{"compound": "antiparallel bilayer of GaSe-type AlSe on GaSe in AbbA CbbC stacking", "system": "stacking listed bottom to top, anions in uppercase, layers strained to a common in-plane lattice constant", "method": "optB86b-vdW", "remark": "not checked against measurements; sensitive to the choice of valence shells", "energy relative to AbbA BaaB stacking [meV per unit cell]": -0.99, "interlayer spacing between the facing atomic planes [Å]": 3.230}
{"compound": "bilayer of GaSe-type GaInS2 (S-Ga-In-S from the bottom) on GaSe in AbbA AccA stacking", "system": "stacking listed bottom to top, anions in uppercase, layers strained to a common in-plane lattice constant", "method": "HSE06-D3(BJ) on r2SCAN+rVV10 geometries", "remark": "not checked against measurements; sensitive to the layer spacing, which this method didn't relax", "energy relative to AbbA BaaB stacking [meV per unit cell]": 101.49}